Calculated properties

compound; space group; case; functional; remark; calculated E_gap [eV]
Pd₂Cr; P2₁/m; +2.4% (001) biaxial strain; PBEsol+DMFT; -; 0.00
Sn₅SSe₃Te; I4mm; -1% [001] uniaxial strain; PBEsol; -; 0.00
CuBa₂Si₂O₇; P4̄2₁m; -; PBEsol; -; 0.35
HgAg₂SiSe₂Te₂; Pm; -2.4% [001] uniaxial strain; HSE06; -; 0.57
Pd₂CoTi₂Si₄; P3̄m1; lattice fixed to that of Ti₂CoNi₂Si₄; LDA; -; 0.00
Mg₄SSe₂Te; C222; +0.8% [001] uniaxial strain; HSE12s; -; 3.22
WRe2S2Se4; Cm; -; LDA; doubtful: the gap is so narrow that the bands may be crossed or inverted; 0.10
Al₃InBN₅; Cm; -; r2SCANh; -; 3.42